Calculated properties

Formula & Theory & Remark & Alloy formation energy referenced to the Fm$\bar{3}$m phases of nickel and iron [meV/atom] \\
\hline
L10 FeNi & EAM (force field) & doubtful: the cell and its end members may not have kept one structure & -132.6 \\